Computed values

Task: estimate the r2SCAN (our DFT code, four layers) result for O adsorbed on monolayer Pd on Rh/Ir(111) under +1% strain.
Answer: adsorption energy of oxygen at a coverage of 1/4 ML -1.19 eV and wavenumber of the perpendicular mode of adsorbed O at 1/4 ML 456 cm^-1

Task: estimate the r2SCAN (our DFT code, on a learned potential's structure, transmission mesh ang: 130) result for a 2× supercell of the Mo Σ13(134) GB with a single loose-site vacancy.
Answer: specific grain boundary resistance 0.915 fΩ m²

Q: What does DFT (r2SCAN) give for Sb for Ge in plane 2 (site 4, with 1 Ti, 3 Ge and 1 Si as neighbours) at a contact of amorphous Ti0.33(Si,Ge)0.67 on Si0.5Ge0.5, sample 4?
A: The ΔV on dopant incorporation is 7.63 Å^3, the E_res after dopant removal is 0.00072 eV and the absolute residual ΔV after dopant removal is 0.24 Å^3.

Q: What does r2SCAN (VASP, unrelaxed, k points: 2, spin orbit: False) give for a-Mo0.33Si0.67/Si (contact sample 2, dopant: Sn_Si, plane 4, site 1, NN: 4 Si)?
A: The segregation energy ΔE_seg vs. bulk is 0 eV and the electron barrier height shift is -0.009 eV.

Task: estimate the r2SCAN (VASP) result for oxygen on Ir(111), after 100 L of O2 at 300 K.
Answer: adsorption energy of the last-adsorbed oxygen atoms -1.37 eV and average adsorption energy per O atom -1.51 eV

Q: What does HSE06 (CP2K, on relaxed structures, auxiliary basis: admm-tz2p, force limit: 0.025, mesh: 1, test path: True) give for F migration along O-Si⁴⁺-O in a-SiO2 (charge state -1, model E, site 31, Si-O-Si angles 120° and 120°)?
A: The diffusion barrier is 1.85 eV.

Q: What does DFT (r2SCAN) give for the C-segregated Σ5(310) boundary in Cu (interstitial position 2)?
A: The excess volume is 0.431 Å and the specific grain boundary resistance is 0.616 fΩ m².

Task: estimate the HSE06 (VASP, unrelaxed, k points: 2, spin orbit: False) result for sample 10 of the contact of amorphous Ti0.50(Si,Ge)0.50 on Si0.5Ge0.5 with Ge replaced by In at plane 4, site 3 (2 Ge and 2 Si neighbours).
Answer: segregation energy ΔE_seg vs. bulk -0.48 eV and electron barrier height shift 0.682 eV

Task: estimate the MP2 (Psi4, basis: jun-cc-pV(Q+d)Z) result for the elimination of CF2 from F(H3SiO)2Si-CF3.
Answer: reaction energy ΔE 0.594 eV

Q: What does kinetic Monte Carlo on PET-MAD (a learned potential) give for O/Nb(110) after exposure to 1 L of O2 at 350 K?
A: The O coverage is 0.34 ML.

Q: What does r2SCAN (our DFT code, on VASP's structure) give for B for Si in plane 1 (site 1, with 2 Ge and 2 Si as neighbours) at a contact of amorphous Ti0.33(Si,Ge)0.67 on Si0.5Ge0.5, sample 2?
A: The segregation energy ΔE_seg vs. bulk is 0.19 eV and the electron barrier height shift is 0.226 eV.

Q: What does r2SCAN (VASP, relaxed, arrangements: 3, force limit: 0.02) give for the O-Si⁴⁺-O pathway for silicon migration around site 13 in glassy SiO2 with a single O vacancy (θ(Si-O-Si) = 120° and 151°)?
A: The reaction energy of the hop is -0.08 eV.